DFT results

According to PET-OMat-S (machine-learned potential), trigonal Ga₆PAs₄Sb in P3m1 has an enthalpy of formation of -0.28 eV/atom. According to BLYP, tetragonal RbMgP in P4/nmm has an enthalpy of formation of -0.80 eV/atom. At the DFT (LDA) level, trigonal Ta₂NbTi₃C₃ in P3m1 shows an enthalpy of formation of -0.62 eV/atom. At the PET-OMat-S (machine-learned potential) level, ZrSnPtTe6 in Cm (remark: doubtful: it includes the strain energy of another functional's geometry) shows an enthalpy of formation of -0.43 eV/atom. According to DFT (LDA), Mg2HfZrN4 in P2/m has an enthalpy of formation of -1.79 eV/atom. According to DFT-PBEsol, antiperovskite Sc₃InN has an enthalpy of formation of -1.23 eV/atom. According to rev-vdW-DF2, hexagonal Pd₂AgZn₆ in P6̄2m has an enthalpy of formation of -0.22 eV/atom. At the DFT (LDA) level, rhombohedral Mg₅SSe₃Te in R3m (remark: doubtful: it includes the strain energy of another functional's geometry) shows an enthalpy of formation of -1.13 eV/atom. At the MACE-MPA-0 (machine-learned potential) level, hexagonal LuHBr₂ in P6₃/mmc (remark: doubtful: it includes the strain energy of another functional's geometry) shows an enthalpy of formation of -1.66 eV/atom. According to hybrid DFT (HSE06), orthorhombic In₄NSbAs₂ in Pmm2 has an enthalpy of formation of -0.07 eV/atom. At the DFT-PBEsol level, rhombohedral CdAlSbS in R3m shows an enthalpy of formation of -0.42 eV/atom. According to r2SCAN-L, La6N2Se3S in C2 (remark: doubtful: it includes the strain energy of another functional's geometry) has an enthalpy of formation of -1.92 eV/atom. At the DFT-PBEsol level, orthorhombic NbTa₂Ru₃ in Cmmm shows an enthalpy of formation of -0.18 eV/atom. At the hybrid DFT (HSE06) level, trigonal YLa in P3̄m1 shows an enthalpy of formation of 0.02 eV/atom. At the OFR2 level, trigonal CaCu₂Se₂ in P3̄m1 shows an enthalpy of formation of -0.89 eV/atom. At the DFT (r2SCAN) level, rhombohedral La₆BiO₁₂ in R3̄ shows an enthalpy of formation of -3.12 eV/atom. According to DFT-PBEsol, rhombohedral Cs₃Au₃P₂ in R3̄m has an enthalpy of formation of -0.50 eV/atom. At the DFT (r2SCAN) level, tetragonal IrNi₄Zn₅ in P4/mmm shows an enthalpy of formation of -0.24 eV/atom. According to LAK, trigonal Cd₂HgSSe₂ in P3m1 (remark: doubtful: it includes the strain energy of another functional's geometry) has an enthalpy of formation of -0.58 eV/atom. According to DFT (LDA), triclinic RbGaBr₂Cl in P1̄ (remark: doubtful: it includes the strain energy of another functional's geometry) has an enthalpy of formation of -1.50 eV/atom. At the SevenNet-0 (machine-learned potential) level, La2NiAg in P4/mmm shows an enthalpy of formation of -0.28 eV/atom. According to TPSS, orthorhombic ordered Mg₀.₅Zn₀.₅O in Pmn2₁ has an enthalpy of formation of -2.05 eV/atom. At the DFT-PBEsol level, PdIn2 in P4/nmm shows an enthalpy of formation of -0.27 eV/atom. At the BEEF-vdW level, rhombohedral CsVCl₆ in R3̄ shows an enthalpy of formation of -1.42 eV/atom. According to hybrid DFT (HSE06), MoO3 in P-421m has an enthalpy of formation of -1.87 eV/atom. In experiments on MoO3 (orthorhombic, Pnma), the formation enthalpy is -745 kJ/mol (298 K). At the MACE-MPA-0 (machine-learned potential) level, tetragonal CaNbNO₂ in P4mm shows an enthalpy of formation of -2.26 eV/atom. At the RPA@r2SCAN level, hexagonal YHCl₂ in P6₃/mmc (remark: doubtful: it includes the strain energy of another functional's geometry) shows an enthalpy of formation of -2.02 eV/atom. At the DFT-PBEsol level, MgAu2AgAl2 in P-3m1 shows an enthalpy of formation of -0.41 eV/atom. At the hybrid DFT (HSE06) level, ScInPbBr6 in P312 shows an enthalpy of formation of -1.41 eV/atom. At the DFT-PBEsol level, monoclinic Ga₃AlSb₃As in Pm shows an enthalpy of formation of -0.14 eV/atom. At the DFT-PBEsol level, Cd7S3Te4 in Imm2 shows an enthalpy of formation of -0.46 eV/atom. According to DFT (LDA), orthorhombic Pt₃In in Cmmm has an enthalpy of formation of -0.30 eV/atom.